Computed values

Task: estimate the r2SCAN result for Sr$_{2}$AlSi$_{2}$O$_{6}$N (201) (P$\bar{4}$2$_{1}$m, tetragonal).
Answer: surface energy 1.3 J m⁻²

Q: What does r2SCAN give for the (104) surface of MnFe3Al4 (P4/mmm)?
A: The surface energy is 1.6 J m⁻².

Task: estimate the r2SCAN+rVV10 result for the (130) surface of CsCuHfTe3 (Cmcm).
Answer: surface energy 0.4 J m⁻²

Q: What does r2SCAN+rVV10 give for LiMg$_{2}$InTe$_{4}$ (120) (Pmn2$_{1}$, orthorhombic)?
A: The surface energy is 0.4 J m⁻².

Task: estimate the r2SCAN result for wurtzite InN (11$\bar{2}$0).
Answer: surface energy 1.5 J m⁻²

Q: What does r2SCAN+D4 give for GaSiSe (11$\bar{2}$6) (P6$_{3}$mc, hexagonal)?
A: The surface energy is 1.0 J m⁻².

Task: estimate the r2SCAN+rVV10 result for Ge$_{2}$AsTe$_{3}$ (112) (Immm, orthorhombic) (remark: perhaps lowered by a distortion).
Answer: surface energy 0.2 J m⁻²

Q: What does r2SCAN give for SrCo$_{2}$Al$_{9}$ (10$\bar{1}$1) (P6/mmm, hexagonal) (spin-paired calculation)?
A: The surface energy is 1.5 J m⁻².

Q: What does r2SCAN give for the (001) surface of Ca3ScAlSiS8 (P21/c)?
A: The surface energy is 0.6 J m⁻².

Task: estimate the r2SCAN result for the (001) surface of NbMnCo2 (Imm2).
Answer: surface energy 2.2 J m⁻²

Task: estimate the LDA result for Sc$_{2}$TaNb$_{20}$S$_{40}$ (001) (P$\bar{1}$, triclinic).
Answer: surface energy 0.6 J m⁻²

Q: What does r2SCAN+rVV10 give for TlInSe$_{2}$ (10$\bar{1}$3) (P6$_{3}$/mmc, hexagonal)?
A: The surface energy is 0.5 J m⁻².

Task: estimate the r2SCAN result for the (110) surface of NaInTe (Cmcm).
Answer: surface energy 0.3 J m⁻²

Task: estimate the r2SCAN result for CaTiTeO$_{6}$ (001) (Pna2$_{1}$, orthorhombic).
Answer: surface energy 1.2 J m⁻²

Task: estimate the r2SCAN+rVV10 result for Ba$_{4}$P$_{2}$S (100) (Pnma, orthorhombic).
Answer: surface energy 0.6 J m⁻²

Q: What does r2SCAN+D4 give for the (11-22) surface of CdTe3 (P-3m1) (remark: perhaps lowered by a distortion)?
A: The surface energy is 0.1 J m⁻².

Task: estimate the r2SCAN result for the (101) surface of SrAl2ThO6 (P4/mmm).
Answer: surface energy 1.6 J m⁻²

Q: What does r2SCAN give for ZrCuH (113) (P4/nmm, tetragonal)?
A: The surface energy is 2.0 J m⁻².

Task: estimate the r2SCAN result for Hf$_{3}$Pt$_{3}$CuInSn$_{2}$ (031) (Imm2, orthorhombic).
Answer: surface energy 1.6 J m⁻²

Task: estimate the r2SCAN+rVV10 result for Ba$_{2}$La$_{3}$Pd$_{9}$P$_{7}$ (12$\bar{3}$1) (P$\bar{6}$, hexagonal).
Answer: surface energy 1.1 J m⁻²

Q: What does r2SCAN give for TiGeF$_{6}$ (001) (P1, triclinic)?
A: The surface energy is 0.0 J m⁻².

Task: estimate the r2SCAN result for AgInZrF$_{8}$ (100) (C2/c, monoclinic).
Answer: surface energy 0.3 J m⁻²

Q: What does r2SCAN give for Pt$_{3}$GaGe$_{5}$ (10$\bar{1}$1) (P3m1, trigonal)?
A: The surface energy is 0.7 J m⁻².

Q: What does r2SCAN give for Pd$_{2}$AuAl (001) (P4/nmm, tetragonal)?
A: The surface energy is 1.0 J m⁻².

Q: What does r2SCAN+rVV10 give for the (001) surface of Na2HfO3 (C2/m)?
A: The surface energy is 1.2 J m⁻².

Q: What does PBEsol give for KNi$_{2}$P$_{4}$ (101) (I4/mmm, tetragonal) (spin-paired calculation)?
A: The surface energy is 0.7 J m⁻².

Q: What does r2SCAN+rVV10 give for the (100) surface of IrAsTe (P213)?
A: The surface energy is 1.4 J m⁻².

Q: What does r2SCAN+rVV10 give for NaYZn$_{2}$S$_{4}$ (01$\bar{1}$3) (P$\bar{3}$m1, trigonal)?
A: The surface energy is 0.7 J m⁻².

Q: What does r2SCAN+rVV10 give for CuHg$_{2}$Cd$_{8}$MoTe$_{8}$Se$_{4}$ (110) (Cm, monoclinic)?
A: The surface energy is 0.3 J m⁻².

Q: What does r2SCAN give for ScZr$_{2}$C$_{2}$O$_{2}$ (0001) (R$\bar{3}$m, rhombohedral)?
A: The surface energy is 0.4 J m⁻².

Q: What does r2SCAN+U give for orthorhombic BiFeO$_{3}$ (100)?
A: The surface energy is 0.8 J m⁻².

Task: estimate the r2SCAN result for Ba$_{4}$Ni$_{21}$Ga$_{11}$ (010) (Pmm2, orthorhombic).
Answer: surface energy 0.8 J m⁻²